Calculations on chalcopyrite ZnSnP2 with evGW0 yield a calculated bandgap of 1.80 eV. When ZnSnP2 (I-42d) is measured, the band gap is 1.45 eV (chalcopyrite, 300 K, direct, undoped).

Calculations on LiCuSe [I4/mmm] with r2SCANh yield a calculated min. direct gap of 2.92 eV, a calculated density of 3.49 g/cm3 and a signed distance to the hull of all other phases (positive above) of 122 meV per atom.

With DFT (PBE), we obtain for monoclinic As5 Co2 Sb1 [No. 12] a calculated density of 6.83 g/cm3, an E_coh of 3.69 eV atom⁻¹ and an electronic density of states at the Fermi level N(EF) of 0.00 per eV per atom.

Calculations on Cd2SiO4 [Fddd] with DFT (r2SCAN) yield a volume of 12.5 Å³ per atom.

Calculations on tetragonal Cr2 Cs1 F5 O1 [No. 109] with DFT (PBE) yield a heat of formation of -2.57 eV atom⁻¹.

Calculations on triclinic Co2 F7 [No. 1] with r2SCAN+U (remark: the magnetic order is undecided) yield a largest atom-resolved magnetic moment of 2.93 μ_B, a volume magnetization μ0M of 0.52 T and an energy of the lowest non-ferromagnetic order relative to the ferromagnetic state of 0.0 meV per magnetic atom.

With DFT (PBE), we obtain for rhombohedral I3 Li1 V1 [No. 161] a magnetization M of 0.60 μ_B/atom.

With DFT (r2SCAN), we obtain for monoclinic Fe1 Li2 O8 S2 [No. 5] a magnetization M of 0.00 μ_B/atom.

Calculations on SrPd2As2 [I4/mmm] with DFT (PBE) yield a magnetization M of 0.00 μ_B/atom.

With DFT (r2SCAN), we obtain for rhombohedral Ga3 Li2 Mn1 Ni4 [No. 166] a calculated density of 7.09 g/cm3, an E_coh of 3.64 eV atom⁻¹ and an electronic density of states at the Fermi level N(EF) of 0.352 per eV per atom.

Calculations on hexagonal B4 Co6 Hf1 Lu1 [No. 191] with DFT (r2SCAN) yield a calculated density of 10.18 g/cm3, a signed distance to the hull of all other phases (positive above) of 33 meV per atom, an E_coh of 5.78 eV atom⁻¹ and an electronic density of states at the Fermi level N(EF) of 0.41 per eV per atom.

Calculations on rhombohedral Li2 Mn1 O6 Te1 [No. 148] with DFT (PBEsol) yield a heat of formation of -1.67 eV atom⁻¹.

With DFT (r2SCAN), we obtain for orthorhombic Cs1 F3 O3 Sn2 [No. 22] a calculated density of 5.18 g/cm3 and an E_coh of 4.33 eV atom⁻¹.

Calculations on monoclinic K2 Mg1 S4 Zr1 [No. 10] with r2SCAN+rVV10 yield a magnetization M of 0.00 μ_B/atom.

Calculations on AgPbAuO2 [C2/c] with r2SCAN+rVV10 yield a volume of 17.3 Å³ per atom.

With DFT (r2SCAN), we obtain for orthorhombic Ce1 Ge3 Ni5 [No. 63] a calculated density of 8.20 g/cm3, a signed distance to the hull of all other phases (positive above) of 3 meV per atom, an E_coh of 4.82 eV atom⁻¹ and an electronic density of states at the Fermi level N(EF) of 0.53 per eV per atom.

Calculations on triclinic Gd1 Mn2 Na3 O6 [No. 2] with r2SCAN+U+rVV10 yield a heat of formation of -2.31 eV atom⁻¹.

Calculations on tetragonal Fe1 O7 Ru1 Sr3 [No. 107] with DFT (r2SCAN) yield a heat of formation of -2.33 eV atom⁻¹.

Calculations on rhombohedral F6 Na1 V1 [No. 148] (non-spin-polarized) with r2SCAN+U yield a calculated density of 2.74 g/cm3.

Calculations on orthorhombic K3 S4 Ti1 [No. 25] (start: r²SCAN) with GW (G0W0@r2SCAN) yield a calculated bandgap of 2.27 eV.

With DFT (r2SCAN), we obtain for rhombohedral Mg1 N2 Sn1 [No. 166] a heat of formation of -0.43 eV atom⁻¹.

Calculations on chalcopyrite LiGaTe2 [No. 122] with an optimally tuned hybrid (PBE-based, with a spin-orbit correction) yield a calculated Eg^dir − Eg (optimally tuned hybrid) of 0.21 eV.

With HSEsol, we obtain for rhombohedral Ag1 Te2 Y1 [No. 166] a magnetization M of 0.00 μ_B/atom.

With vdW-DF-cx, we obtain for rhombohedral Br4 Pb1 Ra1 [No. 166] a magnetization M of 0.00 μ_B/atom.